1. W3GeSi5 (space group Fmm2), neutral Ge-on-W antisite (next to 3 Ge and 7 Si), 27-atom cell: AM05 electronic density of states near the Fermi level (within about 0.4 eV) 0.229 states/eV per atom
2. Al$_2$BAs$_3$ (space group Imm2), (010) surface plane, 11.4 Å film: HSE06 ionisation energy 5.02 eV